{"formula": "amorphous antimony-selenium (24 at.% Sb and 76 at.% Se)", "xc": "r2SCAN+rVV10", "remark": "a learned potential made the glass; this method failed its lab check; its conductivities tend to be low", "Allen–Feldman κ at 600 K [W/m·K]": 0.143}
{"formula": "amorphous Nb₁₈Ti₈.₄Ga₄.₇O₆₈.₉", "xc": "r2SCAN+rVV10", "remark": "a learned potential made the glass; this method failed its lab check; its conductivities tend to be low", "Allen–Feldman κ at 100 K [W/m·K]": 0.416, "Allen–Feldman κ at 150 K [W/m·K]": 0.578, "Allen–Feldman κ at 200 K [W/m·K]": 0.695, "Allen–Feldman κ at 250 K [W/m·K]": 0.779, "Allen–Feldman κ at 400 K [W/m·K]": 0.923, "Allen–Feldman κ at 500 K [W/m·K]": 0.971}
{"formula": "amorphous Si:H (24 at.% H, ρ = 2.129 g/cm³)", "xc": "r2SCAN+rVV10", "remark": "a learned potential made the glass; this method failed its lab check; its conductivities tend to be low", "Allen–Feldman κ at 600 K [W/m·K]": 0.633}
{"formula": "amorphous Pb₁₇.₄Bi₁₅.₂Ga₁₀.₉O₅₆.₅", "xc": "r2SCAN+rVV10", "remark": "a learned potential made the glass; this method failed its lab check; its conductivities tend to be low", "Allen–Feldman κ at 100 K [W/m·K]": 0.239, "Allen–Feldman κ at 150 K [W/m·K]": 0.300, "Allen–Feldman κ at 200 K [W/m·K]": 0.342, "Allen–Feldman κ at 250 K [W/m·K]": 0.371, "Allen–Feldman κ at 400 K [W/m·K]": 0.414, "Allen–Feldman κ at 500 K [W/m·K]": 0.427}
{"formula": "amorphous In₂₂.₅Hf₉.₉Zn₇.₁O₆₀.₆", "xc": "r2SCAN+rVV10", "remark": "a learned potential made the glass; this method failed its lab check; its conductivities tend to be low", "Allen–Feldman κ at 600 K [W/m·K]": 0.890}
{"formula": "amorphous Al₁₉Si₁₇.₅O₆₃.₅", "xc": "r2SCAN+rVV10", "remark": "a learned potential made the glass; this method failed its lab check; its conductivities tend to be low", "Allen–Feldman κ at 100 K [W/m·K]": 0.470, "Allen–Feldman κ at 150 K [W/m·K]": 0.688, "Allen–Feldman κ at 200 K [W/m·K]": 0.847, "Allen–Feldman κ at 250 K [W/m·K]": 0.964, "Allen–Feldman κ at 400 K [W/m·K]": 1.17, "Allen–Feldman κ at 500 K [W/m·K]": 1.24}
{"formula": "amorphous B₀.₉₀₁N₀.₀₉₉:H (29 at.% H, ρ = 2.025 g/cm³)", "xc": "r2SCAN+rVV10", "remark": "a learned potential made the glass; this method failed its lab check; its conductivities tend to be low", "Allen–Feldman κ at 100 K [W/m·K]": 0.349, "Allen–Feldman κ at 150 K [W/m·K]": 0.564, "Allen–Feldman κ at 200 K [W/m·K]": 0.750, "Allen–Feldman κ at 250 K [W/m·K]": 0.904, "Allen–Feldman κ at 400 K [W/m·K]": 1.20, "Allen–Feldman κ at 500 K [W/m·K]": 1.31}
{"formula": "amorphous silicon-nitrogen-oxygen-hydrogen (30 at.% Si, 14 at.% N, 10 at.% O and 46 at.% H, ρ = 1.978 g/cm³)", "xc": "r2SCAN+rVV10", "remark": "a learned potential made the glass; this method failed its lab check; its conductivities tend to be low", "Allen–Feldman κ at 100 K [W/m·K]": 0.297, "Allen–Feldman κ at 150 K [W/m·K]": 0.388, "Allen–Feldman κ at 200 K [W/m·K]": 0.453, "Allen–Feldman κ at 250 K [W/m·K]": 0.506, "Allen–Feldman κ at 400 K [W/m·K]": 0.617, "Allen–Feldman κ at 500 K [W/m·K]": 0.662}
{"formula": "amorphous SiC₄.₅₂₉N₀.₃₅₃ (ρ = 2.705 g/cm³)", "xc": "r2SCAN+rVV10", "remark": "a learned potential made the glass; the alloy has partly unmixed; this method failed its lab check; its conductivities tend to be low", "Allen–Feldman κ at 600 K [W/m·K]": 1.97}
{"formula": "amorphous gallium-germanium-selenium (30 at.% Ga, 39 at.% Ge and 31 at.% Se)", "xc": "r2SCAN+rVV10", "remark": "a learned potential made the glass; this method failed its lab check; its conductivities tend to be low", "Allen–Feldman κ at 600 K [W/m·K]": 0.313}
{"formula": "amorphous Hf45Al26Zr22Ti7 oxide", "xc": "r2SCAN+rVV10", "remark": "a learned potential made the glass; this method failed its lab check; its conductivities tend to be low", "Allen–Feldman κ at 600 K [W/m·K]": 1.11}
{"formula": "amorphous Hf₂₀.₄Si₉.₄Al₇.₉O₄₃.₆N₁₈.₇", "xc": "r2SCAN+rVV10", "remark": "a learned potential made the glass; this method failed its lab check; its conductivities tend to be low", "Allen–Feldman κ at 600 K [W/m·K]": 0.923}
{"formula": "amorphous Si₁₃.₅Al₁₀.₈B₇.₇Mg₆.₆O₆₁.₄", "xc": "r2SCAN+rVV10", "remark": "a learned potential made the glass; this method failed its lab check; its conductivities tend to be low", "Allen–Feldman κ at 100 K [W/m·K]": 0.436, "Allen–Feldman κ at 150 K [W/m·K]": 0.626, "Allen–Feldman κ at 200 K [W/m·K]": 0.759, "Allen–Feldman κ at 250 K [W/m·K]": 0.854, "Allen–Feldman κ at 400 K [W/m·K]": 1.01, "Allen–Feldman κ at 500 K [W/m·K]": 1.07}
{"formula": "amorphous Hf₂₅.₅Lu₉.₄O₆₅.₁", "xc": "r2SCAN+rVV10", "remark": "a learned potential made the glass; this method failed its lab check; its conductivities tend to be low", "Allen–Feldman κ at 100 K [W/m·K]": 0.404, "Allen–Feldman κ at 150 K [W/m·K]": 0.548, "Allen–Feldman κ at 200 K [W/m·K]": 0.656, "Allen–Feldman κ at 250 K [W/m·K]": 0.735, "Allen–Feldman κ at 400 K [W/m·K]": 0.862, "Allen–Feldman κ at 500 K [W/m·K]": 0.901}
{"formula": "amorphous Si₂₂.₄Y₇.₈P₃.₇O₆₆", "xc": "r2SCAN+rVV10", "remark": "a learned potential made the glass; this method failed its lab check; its conductivities tend to be low", "Allen–Feldman κ at 100 K [W/m·K]": 0.394, "Allen–Feldman κ at 150 K [W/m·K]": 0.523, "Allen–Feldman κ at 200 K [W/m·K]": 0.610, "Allen–Feldman κ at 250 K [W/m·K]": 0.672, "Allen–Feldman κ at 400 K [W/m·K]": 0.786, "Allen–Feldman κ at 500 K [W/m·K]": 0.828}
{"formula": "amorphous Hf78Mg22 oxide", "xc": "r2SCAN+rVV10", "remark": "a learned potential made the glass; this method failed its lab check; its conductivities tend to be low", "Allen–Feldman κ at 600 K [W/m·K]": 1.01}